TbMgSn [No. 139]
functional: r²SCAN
bare intraband plasma frequency ħω_p: 3.16 eV
minimum unscreened ħω_p over polarizations: 2.13 eV
ħω of the lowest plasmon: 13.59 eV
solar absorptance α$_{s}$ (opaque): 51 %
daylight transmission at 10 nm thickness: 29 %
bandwidth of hyperbolic dispersion: 0.00 eV

CsGdMo$_{2}$O$_{8}$ [No. 13]
functional: r2SCAN shifted to the HSE06 gap
direct absorption edge (α = 1 μm⁻¹): 5.30 eV
computed onset energy in excess of the band gap E$_{g}$: 0.24 eV
direct absorption edge (α = 10 μm⁻¹): 5.47 eV
α$_{dir}$(589 nm): 0.00 per μm
theoretical maximum power conversion efficiency of a 0.5 μm thick solar cell from direct absorption: 0.0 %

MgCuIn4 [I4/mcm]
functional: r²SCAN
bulk modulus B$_{0}$: 55 GPa

Rb$_{2}$Np$_{3}$HfO$_{12}$ [No. 166]
functional: r²SCAN
formation energy: -3.02 eV per atom